Calculated properties

YVO4 in Cmcm, Pb substituting for Y, 1 in 6
functional: rMS-RPBEl
net spin moment of the cell: 1 μB
largest spin moment on one atom: 0.260 μB